Computed values

compound; symmetry; case; theory; result
BiCl3; -; sheet, -2.4% biaxial strain in its plane; DFT (PBEsol); "total energy per atom referenced to zero strain 4.019 meV/atom; average in-plane stress (tensile positive) -0.450 N/m"
W2MoS6; P3m1, no. 156; (0001) in-plane biaxial strain of -3%; r²SCAN+D3(BJ); "total energy per atom referenced to zero strain 32.55 meV/atom; average in-plane normal stress (+ tensile, − compressive) -10.14 GPa"
Hf6CoNi3Si6; Cm, no. 8; (001) in-plane biaxial strain of +1.5%; PET-OMat-S (machine-learned potential); "total energy per atom referenced to zero strain 6.425 meV/atom; average in-plane normal stress (+ tensile, − compressive) 4.383 GPa"
ordered CdS0.5Se0.5; P-4m2, no. 115; +3.6% shear, axes [100] and [001]; DFT (PBEsol); "total energy per atom referenced to zero strain 2.550 meV/atom; shear stress 0.871 GPa"
Cu6GaPb; Pmm2, no. 25; -3% [100] uniaxial strain; PET-OMat-S (machine-learned potential); "total energy per atom referenced to zero strain 3.976 meV/atom; applied uniaxial stress (σ > 0 for tension) -2.922 GPa"
Hg2ZnTe3; Imm2; +1.5% biaxial strain in the (010) plane; DFT-LDA; "total energy per atom referenced to zero strain 3.431 meV/atom; average in-plane normal stress (+ tensile, − compressive) 1.194 GPa"
wurtzite ZnS; P63mc; +1.2% shear strain between [11-20] and [1-100]; DFT (PBE); "total energy per atom referenced to zero strain 0.264 meV/atom; shear stress 0.383 GPa"
Ge3C; P3m1, no. 156; +1.12% shear, axes [11-20] and [1-100]; MACE-MPA-0 (machine-learned potential); "total energy per atom referenced to zero strain 0.193 meV/atom; shear stress 0.323 GPa"
ordered In0.4Al0.6As; R3m, no. 160; +3% biaxial strain parallel to (0001), zero out-of-plane strain; GFN1-xTB (tight binding); "total energy per atom referenced to zero strain 16.26 meV/atom; average in-plane normal stress (+ tensile, − compressive) 3.437 GPa"
Mo2Ni3P; P63/mmc; -2.25% biaxial strain in the (10-10) plane; SevenNet-l3i5 (machine-learned potential); "total energy per atom referenced to zero strain 17.58 meV/atom; average in-plane normal stress (+ tensile, − compressive) -10.79 GPa"
ordered Sn0.25Si0.25Ge0.5; R3m, no. 160; (0001) in-plane biaxial strain of +1%; GFN1-xTB (tight binding); "total energy per atom referenced to zero strain 1.830 meV/atom; average in-plane normal stress (+ tensile, − compressive) 1.169 GPa"
Sc2InAl3Mg3O12; Cm, no. 8; (001) in-plane biaxial strain of +1%; DFT (r2SCAN); "total energy per atom referenced to zero strain 1.902 meV/atom; average in-plane normal stress (+ tensile, − compressive) 2.988 GPa"
Mn2Fe3; Fmmm, no. 69; -2.4% [010] uniaxial strain; PET-OMat-S (machine-learned potential); "total energy per atom referenced to zero strain 4.079 meV/atom; applied uniaxial stress (σ > 0 for tension) -4.685 GPa"
hexagonal antiperovskite NaBa3N; -; (10-10) in-plane biaxial strain of -1%; PET-OMat-S (machine-learned potential); "total energy per atom referenced to zero strain 0.671 meV/atom; average in-plane normal stress (+ tensile, − compressive) -0.255 GPa"
Ge9Si; R3m; +3% biaxial strain in the (10-10) plane; DFT (PBE); "total energy per atom referenced to zero strain 16.49 meV/atom; average in-plane normal stress (+ tensile, − compressive) 3.696 GPa"
ordered InP0.5As0.5; Cm, no. 8; +2% [100] uniaxial strain; GFN1-xTB (tight binding); "total energy per atom referenced to zero strain 1.932 meV/atom; applied uniaxial stress (σ > 0 for tension) 1.149 GPa"